Simulation summary

| formula | symmetry | case | theory | remark | result |
|---|---|---|---|---|---|
| GaAlSb2 | C2/m | +2% biaxial strain in the (001) plane | PET-OMAD-S (machine-learned potential) | - | strain energy 3.962 meV per atom; mean biaxial stress (tension positive) 1.423 GPa |
| cesium titanium trichloride (CsTiCl3) | P6_3/mmc | (0001) in-plane biaxial strain of -0.5% | PET-OMat-S (machine-learned potential) | - | strain energy 0.106 meV per atom; mean biaxial stress (tension positive) -0.114 GPa |
| Zn6SeTe5 | P3m1 | +2% uniaxial strain along [1-100], other dimensions held | PET-OMAD-S+D3(BJ) (machine-learned potential) | - | strain energy 2.864 meV per atom; uniaxial stress (+ tensile, − compressive) 1.714 GPa |
| InGa2AlP4 | Pm | (010) in-plane biaxial strain of +1.5% | PBEsol | - | strain energy 4.951 meV per atom; mean biaxial stress (tension positive) 2.385 GPa |
| 3C-SiC | F-43m | -2% biaxial strain in the (001) plane | non-SCC DFTB (tight binding) | - | strain energy 12.45 meV per atom; mean biaxial stress (tension positive) -9.843 GPa |
| Cu3Ag3Sn2 | Pmm2 | +2% biaxial strain in the (001) plane | PET-OMAD-S (machine-learned potential) | - | strain energy 3.436 meV per atom; mean biaxial stress (tension positive) 1.974 GPa |
| YbMg2Sb2 | P-3m1 | +1.5% biaxial strain in the (0001) plane | r2SCAN | 4f levels left out | strain energy 4.100 meV per atom; mean biaxial stress (tension positive) 1.532 GPa |
| CaCd2ZnO4 | Pm | +1.2% [010]/[001] shear strain | PBE | - | strain energy 0.147 meV per atom; shear stress 0.242 GPa |
| NaAgCl2 | P-3m1 | (0001) in-plane biaxial strain of -2.25% | LDA | - | strain energy 2.263 meV per atom; mean biaxial stress (tension positive) -0.855 GPa |
| HgZn3S4 | P-4m2 | +2.4% biaxial strain in the (001) plane, other dimensions held | CHGNet 0.3.0 (machine-learned potential) | - | strain energy 8.622 meV per atom; mean biaxial stress (tension positive) 2.549 GPa |
| tetragonal scheelite bismuth vanadate | - | uniaxial strain ∥ [110]: +1.5%, transverse dimensions constant | SevenNet-l3i5 (machine-learned potential) | - | strain energy 1.824 meV per atom; uniaxial stress (+ tensile, − compressive) 2.916 GPa |
| lead chloride (PbCl2) | Fm-3m | uniaxially strained by -3% along [110] | r2SCAN | - | strain energy 2.280 meV per atom; uniaxial stress (+ tensile, − compressive) -0.793 GPa |
| MoSTe | R3m | uniaxially strained by -1% along [1-100] | r2SCAN+D3(BJ) | - | strain energy 1.094 meV per atom; uniaxial stress (+ tensile, − compressive) -1.672 GPa |
| Cs2PdI6 | Fm-3m | -2% uniaxial strain along [110] | MACE-MPA-0 (machine-learned potential) | - | strain energy 0.405 meV per atom; uniaxial stress (+ tensile, − compressive) -0.152 GPa |
| BiCuSeO | P4/nmm | (110) in-plane biaxial strain of -1% | PET-OMat-S (machine-learned potential) | - | strain energy 1.329 meV per atom; mean biaxial stress (tension positive) -1.228 GPa |
| SnPb2S3 | I4/mmm | uniaxially strained by +0.75% along [001] | PET-OMAD-S (machine-learned potential) | - | strain energy 0.565 meV per atom; uniaxial stress (+ tensile, − compressive) 0.960 GPa |